Simulation summary

B2 CoAl (space group Pm-3m) | r²SCAN+rVV10 | cell volume per atom: 11 Å³/atom
La2Zr2O5Te2 (space group I4/mmm), at 12 GPa | DFT-PBEsol | cell volume per atom: 18 Å³/atom
In3Ga2AlSb6 (space group P3m1) | DFT-PBEsol | cell volume per atom: 32 Å³/atom
tetragonal KBaSF (space group P4/nmm, No. 129) | DFT-PBEsol | cell volume per atom: 25 Å³/atom
rhombohedral SnGe$_{3}$O$_{6}$ (space group R3, No. 146) | rVV10 | cell volume per atom: 15 Å³/atom
K2Li4BiSb (space group Pmm2) | DFT-r2SCAN | cell volume per atom: 28 Å³/atom
monoclinic Na$_{4}$Hg$_{4}$Te$_{3}$Se (space group Cm, No. 8) | DFT-PBEsol | cell volume per atom: 30 Å³/atom
tetragonal Mo$_{2}$Si (space group I4/mmm, No. 139) | PET-MAD-S 1.6 (machine-learned potential) | cell volume per atom: 14 Å³/atom